transition-state theory on rev-vdW-DF2//r2SCAN+rVV10 predicts that the reaction O-H* + Ru(EtCp)2 → O-Ru(EtCp)* + EtCpH (Ru(EtCp)2 = bis(ethylcyclopentadienyl)ruthenium) at a full inhibitor layer of butylphosphonic acid (bound by BuPO3H2 + OH* → PC4H10O3* + H2O; 3.4 per nm²) on amorphous TiO₂ with 4.1 OH/nm² (1.46 nm² supercell, gas pressure 10 Pa) (remark: not checked against measurements; from a constrained structure, not a true saddle; its electronic state is in doubt; one patch of a glass that a learned potential made; the final products' energy is unknown; with estimated vibrations) has a common logarithm of the net per-site reaction rate in s⁻¹ at 150 °C, competition from other reactions ignored of -100.3, a common logarithm of the net per-site reaction rate in s⁻¹ at 250 °C, competition from other reactions ignored of -81.4 and a common logarithm of the net per-site reaction rate in s⁻¹ at 350 °C, competition from other reactions ignored of -68.6.
r2SCAN-D4//ωB97X-D3(BJ) predicts that the gas-phase dissociative ionization e⁻ + GaCl2(NMe3) → GaCl2 + NMe3⁺ + 2 e⁻ (remark: not checked against measurements) has a thermochemical threshold Eth(0 K) of 8.71 eV.